First-principles data

r²SCAN+rVV10 predicts that Ca₂MnI₆ (P-31m) has a net magnetic moment μ of 0.56 μB per atom.
r²SCAN gives a (110)-oriented MoMnFeAl surface (F-43m) (d_slab = 8.2 Å) (remark: doubtful) a net magnetic moment μ of 1.17 μB per atom.
mBEEF predicts that a (110)-oriented K₂OsBr₆ surface (C2/m) (d_slab = 11.7 Å) has a net magnetic moment μ of 0.22 μB per atom.
r²SCAN predicts that a (11-20)-oriented CoOsF₆ surface (R-3) (d_slab = 7.8 Å) has a net magnetic moment μ of 0.79 μB per atom.